Computed values

| Crystal | Space group | Functional | Theoretical band gap [eV] |
|---|---|---|---|
| Tl3TiCl7 | Cm | HSE06 | 2.47 |
| Ba4InGa3 | Pmm2 | r²SCAN | 0.00 |